{"formula": "interstitially incorporated Co in amorphous Y2Si2O7", "case": "charge state +2, averaged over cells", "xc": "DD-PBE0 on r2SCAN geometries", "remark": "not checked against measurements; a learned potential made the glass; a lower path may be missing", "barrier to migrate 10 Å from its lowest site [eV]": 2.53}
{"formula": "an extra Sb atom in amorphous La2O3", "case": "charge +3, mean over cells", "xc": "PBEsol on r2SCAN geometries", "remark": "not checked against measurements; a learned potential made the glass; a saddle is unconfirmed; a lower path may be missing; the glass settles at the lowest site, which raises the barrier", "barrier to migrate 10 Å from its lowest site [eV]": 6.59}
{"formula": "extra Ag atom in organosilicate glass (SiCOH) with CH2 as a quarter of its bridges", "case": "charge state 0, averaged over cells", "xc": "DFT-r2SCAN", "remark": "not checked against measurements; the glass is a bond-switching model", "barrier to migrate 10 Å from its lowest site [eV]": 0.35}
{"formula": "an extra La atom in phosphosilicate glass with one P to eight Si", "case": "charge +1, mean over cells", "xc": "HSE06 on r2SCAN geometries", "remark": "not checked against measurements; the glass is a bond-switching model; a lower path may be missing", "barrier to migrate 10 Å from its lowest site [eV]": 2.56}
{"formula": "an extra Ge atom in hydrogenated amorphous carbon (a-C:H) with 36% H", "case": "charge 0, mean over cells", "xc": "DFT-r2SCAN", "remark": "not checked against measurements; the glass is a bond-switching model; an electronic state is unsure; a lower path may be missing; the glass settles at the lowest site, which raises the barrier", "barrier to migrate 10 Å from its lowest site [eV]": 2.65}
{"formula": "additional Rh atom in phosphosilicate glass (PSG) containing one P atom for every eight Si atoms", "case": "charge state 0, averaged over cells", "xc": "DD-PBE0 on r2SCAN geometries", "remark": "not checked against measurements; the glass is a bond-switching model", "barrier to migrate 10 Å from its lowest site [eV]": 1.57}
{"formula": "interstitially incorporated Cd in amorphous InGaZnO4", "case": "charge state +2, averaged over cells", "xc": "DFT-r2SCAN", "remark": "not checked against measurements; a learned potential made the glass; a lower path may be missing; the glass settles at the lowest site, which raises the barrier", "barrier to migrate 10 Å from its lowest site [eV]": 2.31}
{"formula": "interstitially incorporated Ir in amorphous Nb2O5", "case": "charge state +3, averaged over cells", "xc": "DD-PBE0 on r2SCAN geometries", "remark": "not checked against measurements; a learned potential made the glass; a lower path may be missing; a saddle is unconfirmed; the glass settles at the lowest site, which raises the barrier", "barrier to migrate 10 Å from its lowest site [eV]": 3.12}
{"formula": "Cr dissolved interstitially in a-SiCN:H with 39% H", "case": "charge state 0, averaged over cells", "xc": "HSE06 on r2SCAN geometries", "remark": "not checked against measurements; the glass is a bond-switching model; a lower path may be missing; a saddle is unconfirmed", "barrier to migrate 10 Å from its lowest site [eV]": 2.60}
{"formula": "interstitially incorporated Ge in amorphous AlN", "case": "charge state 0, averaged over cells", "xc": "r2SCAN+rVV10 on r2SCAN geometries", "remark": "not checked against measurements; a learned potential made the glass; a lower path may be missing", "barrier to migrate 10 Å from its lowest site [eV]": 4.36}
{"formula": "an extra Rh atom in amorphous Ge2As3Se5", "case": "charge 0, mean over cells", "xc": "HSE06 on r2SCAN geometries", "remark": "not checked against measurements; a learned potential made the glass; charge or spin leaves the guest in some cells; the guest binds to a flaw of the glass in some cells; the glass settles at the lowest site, which raises the barrier", "barrier to migrate 10 Å from its lowest site [eV]": 1.62}
{"formula": "interstitially incorporated In in amorphous Ga2O3", "case": "charge state +3, averaged over cells", "xc": "DD-PBE0 on r2SCAN geometries", "remark": "not checked against measurements; a learned potential made the glass", "barrier to migrate 10 Å from its lowest site [eV]": 2.96}